orthorhombic La4O4S3 in Amm2, orthorhombic; r²SCAN+rVV10; shear modulus 38 GPa; Young's modulus 101 GPa
cubic CaFe3O12Ti4 in Im-3, cubic; r²SCAN+U; shear modulus 113 GPa; Young's modulus 288 GPa
Tl3MnO6 in R-3; r²SCAN; shear modulus 33 GPa; Young's modulus 91 GPa
Mg2NiTa2O8 in C2/c; r²SCAN+U; shear modulus 74 GPa; Young's modulus 193 GPa
monoclinic CuHf4Si4 in C2/m, monoclinic; r²SCAN; shear modulus 103 GPa; Young's modulus 255 GPa
rhombohedral Ba3O9Sc4 in R-3m, rhombohedral; r²SCAN+rVV10; shear modulus 70 GPa; Young's modulus 179 GPa
Ba3CrO6 in Cmc21; r²SCAN+U; shear modulus 16 GPa; Young's modulus 41 GPa
beta-AuTi3 in Pm-3n, cubic; r²SCAN; shear modulus 77 GPa; Young's modulus 196 GPa